polar orthorhombic (Pca21) ZrO2 with Al on 6.25% of the cation sites and Cl on 3.12% of the anion sites, cell relaxed to zero stress, single Zr30Al2O62Cl2 SQS, all units switched together via the tetragonal structure by r2SCAN+rVV10 (remark: not checked against measurements; the reversed state isn't stable) -> barrier to the t-phase 25.6 meV per formula unit